Computed values

3R-MoS2, N(S), Wyckoff 3a site, 3-fold coordinated by Mo, mean neighbour distance 2.40 Å
functional: r2SCAN+rVV10
unpaired-electron count n_unp at a net charge of 0: 1
unpaired-electron count n_unp at a net charge of -1: 0.0
local magnetic moment on the N atom in charge state 0, within its PAW sphere: 0.21 μ_B

Ru(C6H6)(chd)* dissociation to Ru(C6H6)* + chd* on the (10-15) surface of ruthenium, chd: 1,3-cyclohexadiene
functional: r2SCAN+rVV10//rev-vdW-DF2
remark: the same calculation in rev-vdW-DF2 missed its lab check; the barrier may be too low, as DFT didn't follow the whole path; DFT didn't follow the whole path
transition-state energy relative to the adsorbed reactant: 0.41 eV
E_a,app (from the gas-phase reactant): -4.27 eV

monoclinic HfO2 (P21/c), F(i)-H(i) complex, N↑ − N↓ equivalent to 1 μB at q = +1 and 0 μB at q = 0
functional: hybrid DFT (HSE06)
remark: the host also self-traps holes; from an extrapolated curve; such barriers missed their lab check, and real ones can be far lower
classical barrier for hole capture at charge state 0 (configuration-coordinate diagram): 0.04 eV
Marcus barrier height for hole trapping at the defect with charge 0: 0.05 eV

polar orthorhombic (Pca21) ZrO2 with B on 12.5% of the cation sites and compensating vacancies on 3.12% of the O sites, stress-free, one quasi-random Zr28B4O62 cell, single domain, axis 1 the long one and 3 along the polarization as counted from fluorite
functional: DFT (LDA)
remark: not checked against measurements; the polar phase is strongly distorted
d33: -1.9 pm/V
d31: 0.3 pm/V
d32: -1.0 pm/V
d15: -0.2 pm/V
d24: 9.8 pm/V
effective piezoelectric coefficient d33,f of a clamped film along c: -2.09 pm/V

gaseous Mo(NtBu)2(NMe2), name: bis(tert-butylimido)(dimethylamido)molybdenum
functional: ωB97X-D3(BJ)
zero-point energy: 9.174 eV

gas-phase dissociative ionization e⁻ + SnMe3(dmae) → SnMe3 + dmae⁺ (rearranged) + 2 e⁻, dmae: 2-dimethylaminoethoxo
functional: ωB97M-V//ωB97X-D3(BJ)
remark: not checked against measurements
thermodynamic threshold energy at 0 K: 8.47 eV

CH4* on Si-terminated Mo3Si(110)
functional: rev-vdW-DF2
intramolecular C–H bond length of the adsorbed species: 1.10 Å

[Hf(HPO4)(OH)4(H2O)]²⁻ anion in water, octahedral, singlet, ligand bound by 1 phosphoryl O, protonated at phosphoryl O; ligand, in any protonation state: phosphate
functional: ωB97M-V/SMD//B3LYP-D4 with no outer waters
Hf IAO atomic charge: 1.67 e
IAO fragment charge of the HPO4 ligand: -1.64 e
average IAO charge per hydroxide ligand: -0.52 e
IAO-derived charge of the aquo ligand: 0.06 e
highest IAO charge on any H atom: 0.418 e

graphene-supported Cu_5 cluster, most stable structure located, not reacted with the substrate
functional: DFT (PBEsol)
remark: the same calculation in r2SCAN+rVV10 missed its lab check
per-atom dissociation energy of the supported cluster into isolated adatoms: 1.63 eV
energy required to detach a single atom from the cluster onto the bare surface as an isolated adatom: 2.17 eV
energy per metal atom referenced to the bulk phase of the metal: 1.90 eV
cluster binding energy per atom with respect to atoms in vacuum (> 0 if bound): 2.18 eV
E_3 + E_2 − E_N (adsorbed clusters, N the total number of atoms): 1.87 eV

the reaction Al(EtCp)I* → AlI* + (EtCp)* on Al/Ni-terminated NiAl(110)
functional: optB88-vdW//rev-vdW-DF2
remark: the same calculation in rev-vdW-DF2 missed its lab check
transition-state energy relative to the adsorbed reactant: 0.63 eV

freestanding (11-20)-oriented film of wurtzite AlN (P63mc, 8 cation layers thick), zero adsorbate coverage
functional: one-shot HSE06 on r2SCAN+rVV10 orbitals and geometries
remark: not checked against measurements; the k-mesh can miss a band edge
E_vac − E_VBM averaged over both surfaces: 6.67 eV
electron affinity averaged over both surfaces: 2.29 eV
calculated electronic band gap (counting any surface states): 4.39 eV

amorphous In-Ga-Zn-O (In:Ga:Zn = 2:1:1), hydroxyl's O at interstitial H (charge +1)
functional: r2SCAN with half a core hole
remark: such values missed their lab check; a learned potential made the glass; some sites aren't minima in HSE06; some sites include a lasting rearrangement of the glass
mean O K-edge absorption onset over 16 sites (cross-section threshold 0.25 Mb, 1 eV broadening, calibrated to the measured ZnO peak): 533.52 eV
16-site minimum of the O K-shell photoabsorption threshold E_th (0.25 Mb crossing, 1 eV smearing, calibrated to the experimental ZnO peak position): 532.85 eV
maximum O K-edge absorption onset over 16 sites (cross-section threshold 0.25 Mb, 1 eV broadening, calibrated to the measured ZnO peak): 534.36 eV
variability (1 SD) of the O K-edge absorption threshold across 16 sites: 0.46 eV
E_centroid (O K-edge XAS, 528–548 eV, 1 eV broadening, calibrated to expt. ZnO peak, avg. of 16 sites): 540.03 eV
centre of gravity of the oxygen K-edge X-ray absorption from 528 to 548 eV, with 1 eV broadening and the energy scale set by the measured ZnO peak, smallest of 16 site values: 539.51 eV

wurtzite Al0.67Sc0.33N with Y on 8.33% of the cation sites, (0001) film at -2% biaxial strain, one quasi-random Al28Sc16Y4N48 cell
functional: HSE06 on r2SCAN+rVV10 geometries
remark: this method missed its lab check
calculated electronic band gap (counting any defect levels): 4.39 eV

stack of SiO2 on Si(001) under 1.5% biaxial tension, heterointerface 2
functional: TASK
remark: one small model of the interface; the same calculation in HSE06 missed its lab check
VBO (VBM of Si minus VBM of amorphous SiO2): 4.05 eV
conduction band minimum of amorphous SiO2 relative to the Si conduction band minimum: 3.72 eV

YAG (Y3Al5O12) (Ia-3d), Mo(Al), Wyckoff 16a site, 6-fold coordinated by O, mean neighbour distance 1.92 Å
functional: hybrid DFT (HSE06)
remark: this charge state isn't settled
nearest-neighbour distance d_NN of Mo (neighbour: O), charge +3: 1.89 Å
magnitude of the Mo displacement from its lattice site for defect charge +3: 0.00 Å
nearest-neighbour distance d_NN of Mo (neighbour: O), charge +2: 1.93 Å
magnitude of the Mo displacement from its lattice site for defect charge +2: 0.00 Å
nearest-neighbour distance d_NN of Mo (neighbour: O), charge +1: 1.99 Å
magnitude of the Mo displacement from its lattice site for defect charge +1: 0.00 Å

sinoite (Si2N2O), Vac(N), lowest-energy configuration for each charge state
functional: DFT (r2SCAN)
remark: the same atoms are lower as another defect; not checked against measurements
relaxation volume ΔV_rel of the 0 charge state: -3.7 Å³

loss of the CH3C(CH2)(CH3)N ligand from Ta(CH3C(CH2)(CH3)N)* to give Ta* + CH3C(CH2)(CH3)N* on the Si termination of TaSi2(10-12)
functional: harmonic transition-state theory on rev-vdW-DF2
remark: this method missed its lab check on barriers; the saddle has no imaginary mode on a rigid slab; the surface itself rearranges
lg(k_fwd/s⁻¹) at 200 °C: -4.8
lg(k_fwd/s⁻¹) at 300 °C: -1.8
lg(k_fwd/s⁻¹) at 400 °C: 0.2
log₁₀(k_−1/s⁻¹), reverse step, per site with θ = 1 for each reacting adsorbate, T = 300 °C: 2.5

N on O's site in amorphous In-Ga-Zn oxide (In:Ga:Zn = 4:2:3), at an O site originally bonded to Ga at 1.85 Å, In at 2.09 Å, In at 2.14 Å
functional: HISS
remark: a learned potential made the glass; not checked against measurements, and a related check on crystals missed; one site in one model; includes a lasting rearrangement of the glass
(+/-) level's depth below the conduction band minimum: 1.14 eV
(+/-) level relative to the valence band maximum: 2.01 eV

HCl on the fully C–H terminated 4H-SiC(000-1) surface, molecular adsorption, coverage 1.02 nm⁻²
functional: RPA@PBEsol//r2SCAN+rVV10
remark: not checked against measurements
adsorption energy (negative if bound): -0.10 eV

gas-phase protolysis Ni(CH2CHCH2)Cp + HCOOH → Ni(HCOO)Cp + CH3CHCH2
functional: ωB97M-V//ωB97X-D3(BJ)
remark: this method missed its lab check on transition metals' reaction enthalpies
reaction enthalpy ΔH_r (298 K): -53.5 kJ/mol
reaction Gibbs energy Δ_rG at 100 °C and 1 bar: -69.0 kJ/mol
reaction Gibbs energy Δ_rG at 200 °C and 1 bar: -72.7 kJ/mol
reaction Gibbs energy Δ_rG at 300 °C and 1 bar: -76.3 kJ/mol
reaction Gibbs energy Δ_rG at 400 °C and 1 bar: -79.8 kJ/mol

2H-WSe2 (P63/mmc), Re on W's site
functional: hybrid DFT (HSE06)
remark: spin-orbit coupling matters here, and is left out; less sure for a partly filled d or f shell
(+/0) level relative to the valence band maximum: 1.02 eV
(+/0) level's depth below the conduction band minimum: 0.49 eV

gaseous RhCp(C2Me2)(CO), name: (2-butyne)(carbonyl)(cyclopentadienyl)rhodium
functional: ωB97M-V without VV10//ωB97X-D3(BJ)
remark: not checked against measurements
average static electronic dipole polarizability: 22.4 Å³

Ti (P63/mmc), vacancy-mediated aluminum diffusion, Ti-site substitutional–vacancy pair, vacancy also on the Ti site
functional: DFT (r2SCAN)
local magnetic moment on Al in the most stable configuration: 0.0 μ_B
defect-induced volume change upon relaxation, lowest-energy state: -8.6 Å³
shortest Al-Ti distance in the lowest-energy state: 2.82 Å

diamond cubic Si (Fd-3m), Sn on Si's site next to interstitial C, charge +1, spin 1/2, about Cs symmetry, nucleus: Si with 4 Si at 2.31 to 2.36 Å, 3.39 Å from the atom with the most spin, mean of 2 alike
functional: DD-PBE0 on HSE06 geometries
remark: sensitive to the k-mesh
integrated spin magnetization in the atom's Voronoi volume: 0.036 electrons

dissociation of WF4Cl2 into WF4Cl and Cl in the gas phase
functional: r2SCAN-D4//ωB97X-D3(BJ)
remark: not checked against measurements
bond cleavage energy at 0 K: 3.33 eV

OH⁻-mediated Ge–Sn bond scission in the GeSn model cluster GeH3-SnH3 in water, 1 M etchant, +3 explicit H2O, direct reaction, no adduct formed
functional: DLPNO-CCSD(T)/CBS//B3LYP-D4 plus ωB97M-V/SMD solvation
remark: this method missed its lab check
Gibbs energy of activation at 25 °C taken as the largest increase from the reactants or any preceding minimum: 108.2 kJ/mol
log10 of the Eyring rate constant per bond (s⁻¹) at 25 °C and 1 M etchant: -6.2

gas-phase dissociation TeH(NHMe) → TeH + NHMe
functional: CCSD(T)//ωB97X-D3(BJ)
remark: not checked against measurements
bond cleavage energy at 0 K: 1.90 eV

amorphous Al2O3 bearing 7.2 OH groups per square nanometer, C atom (in C2H6In; bonded to 3 H and In; one of 2 alike) of reacted InMe3 (split into C2H6In (on O) and CH3 (on Al)), θ = 0.90 nm⁻²
functional: r2SCAN ΔSCF on r2SCAN+rVV10 geometries
remark: not checked against measurements; one small patch, and a learned potential made the glass; the surface is metastable, as it has a lower form; other products may be lower
C 1s core-electron binding energy shift (ΔCEBE) from C attached to 3 H and one In in gaseous Me3In: -0.84 eV
initial-state part of the C 1s shift (relative to C bonded to 3 H and In in gaseous InMe3): 0.03 eV
final-state (screening) part of the C 1s shift (relative to C bonded to 3 H and In in gaseous InMe3): -0.87 eV

amorphous SiBCN with 8% H (modelled as Si28B24N54C8H10), one N2 molecule, at one cell's bottleneck, in a ring of 3 Si, 2 B, 1 C and 4 N atoms, centred 1.17 Å from the nearest atom of the undisturbed glass, closest contact N to N 2.26 Å, at the transition state
functional: r2SCAN+rVV10
remark: the glass is a bond-switching model; for the intact gas, which may also react with the glass; counted from a lower form of the glass
net Bader charge on the molecule: -0.22 e
molecular bond length: 1.130 Å
largest shift in position of a host atom: 2.79 Å
E_strain (glass): 1.43 eV

the gas-phase ligand exchange Ti(N(CH3)2)4 + BH3 → TiH(N(CH3)2)3 + BH2N(CH3)2
functional: PBE0-D3(BJ)//ωB97X-D3(BJ)
remark: not checked against measurements
reaction enthalpy ΔH_r (298 K): -73.2 kJ/mol

oxygen vacancy in amorphous mixed In–Ga oxide, metal ratio In:Ga = 2:1, mean over samples
functional: HISS + transition-state theory with r2SCAN prefactors
remark: a learned potential made the glass; not checked against measurements
E_a from an Arrhenius fit of the defect diffusivity over 100–400 °C, charge state +2: 1.54 eV

single Pt adatom on free-standing graphene with a divacancy whose reconstruction gives three five-membered and three seven-membered rings
functional: HSE06+rVV10 on r2SCAN+rVV10 geometries
remark: the same calculation in r2SCAN+rVV10 missed its lab check
binding energy at the global-minimum site with respect to the free atom, positive if bound: 2.58 eV
saddle-point energy for permeation relative to the free atom: 0.54 eV
energy of the lowest-energy site referenced to the adatom on the pristine sheet: -0.98 eV
energy change from an adatom on the pristine sheet to the transition state for crossing the sheet: 2.14 eV